DFT results

With HISS, we obtain for orthorhombic red lead (Pb3O4) (#55) (6 GPa) a calculated smallest direct gap of 2.266 eV and a hole mass (harmonic mean over directions) of 0.346 m_e.

Calculations on chalcopyrite CuGaTe2 (I-42d) (+3% uniaxial strain along [100]) with HSE06 hybrid DFT yield a volume of 27.9 Å³/atom.

With rev-vdW-DF2, we obtain for trigonal TiAs2O6F2 (#164) (lattice fixed to that of TiP2O6F2) a calculated smallest direct gap of 2.559 eV.

With r2SCAN meta-GGA, we obtain for orthorhombic Ba5SrTi4O14 (#38) (3 GPa) a lattice constant a of 5.610 Å, a lattice constant b of 5.610 Å, a lattice constant c of 21.00 Å, a density of 5.979 g/cm³, a mean distance to the nearest neighbour of 2.150 Å and a shortest distance from Ba to its first shell of neighbours of 2.638 Å.